DFT results

Within r2SCAN on HSE06 geometries, C on O's site next to interstitial H in bixbyite In2O3 (Ia-3) (charge 0, spin 1/2, about C1 symmetry, nucleus: In with 5 O at 2.14 to 2.26 Å and 1 C at 2.20 Å, 2.2 Å from the atom with the most spin) (remark: this charge is never the stable one; the isotropic part lacks core polarization) is found to have an isotropic part of the ¹¹⁵In hyperfine interaction of -91.2 MHz and a ¹¹⁵In dipolar hyperfine coupling T (A∥ = A_iso + 2T) of 11.3 MHz.